A slab cut parallel to the (110) plane of Cs2PtBr6 (t ≈ 8 Å, outermost Br atoms replaced with I) was studied in WC, where its calculated E_g (direct) equals 0.915 eV. a Li4NF(001) slab (I4_1/a, #88) (4.9 Å slab) was studied in LAK, where its calculated E_g (direct) equals 0.823 eV. an ordered In0.2Ga0.8Sb(11-20) slab (R3m, #160) (6.6 Å slab) was studied in RPBE (remark: doubtful: the gap is so narrow that the bands may be crossed or inverted), where its calculated E_g (direct) equals 0.452 eV. In experiments on bulk CdSnO3 (ilmenite, R-3), the band gap is 3.07 eV. Within PBE, an ilmenite CdSnO3(0001) slab (R-3, #148) (5.0 Å slab) is found to have a calculated E_g (direct) of 2.025 eV.